Simulation summary

We ran r2SCAN+rVV10 on CsTl2PbCl5 (Immm) and found that its energy above hull (E_hull) is 73 meV/atom, its atomisation energy per atom is 3.17 eV atom⁻¹, its D_calc is 4.83 g cm⁻³ and its formation energy E_f calculated with spin–orbit coupling (SOC) is -1.414 eV atom⁻¹.